First-principles data

According to ωB97M-V//ωB97X-D3(BJ), gaseous WCl5(thf) (name: pentachloro(tetrahydrofuran)tungsten) has a cation relaxation energy (E$_{relaxed}$ − E$_{neutral}$ geometry) of -0.19 eV and a change in anion energy upon geometry optimization from the neutral structure of -0.27 eV. At the ωB97M-V//ωB97X-D3(BJ) level, gaseous LaCl3(thf) (name: trichloro(tetrahydrofuran)lanthanum) shows a cation relaxation energy (E$_{relaxed}$ − E$_{neutral}$ geometry) of -1.20 eV. At the ωB97M-V//ωB97X-D3(BJ) level, gaseous LaCl2(OtBu) (name: (tert-butoxo)dichlorolanthanum) shows a cation relaxation energy (E$_{relaxed}$ − E$_{neutral}$ geometry) of -0.81 eV and a change in anion energy upon geometry optimization from the neutral structure of -0.08 eV.